Computed values

| Compound | Case | Functional | Remark | Result |
|---|---|---|---|---|
| reaction [Mn(SO₄)(H₂O)₅](aq) ⇌ [Mn(SO₄)(OH)(H₂O)₄]⁻(aq) + H⁺(aq) | ligand, in any protonation state: sulfate | r²SCAN-D4/SMD//B3LYP-D4 with no outer waters and a literature proton hydration energy | the same calculation in ωB97M-V/SMD missed its lab check; the method's mean absolute error on like measurements is 4.0 log units | pKa at 25 °C 13.1 |
| borophosphosilicate glass with three B and two P to 14 Si (modelled as Si28B6P4O75) | reaction B-O + CH3OH → B-OCH3 + H-O of one molecule with one B-O bond, at one 1.35 Å bond picked as typical, with the attacked B bonded to 3 O, and the leaving O to 1 B and 1 Si at an angle of 149° to the bond | r²SCAN on r²SCAN+rVV10 geometries | not checked against measurements; the glass is a bond-switching model; the energy may include a settling of the glass | energy of the molecule beside the bond before it reacts (relative to the free gas and the empty glass) 0.32 eV |